{"formula": "LiScCuAl", "sg": "F-43m", "case": "(221) surface", "xc": "r²SCAN", "E_surf [J/m^2]": 1.45}
{"formula": "SnGe5", "sg": "P-1", "case": "(011) surface", "xc": "r²SCAN+rVV10", "remark": "may be polar", "E_surf [J/m^2]": 1.16}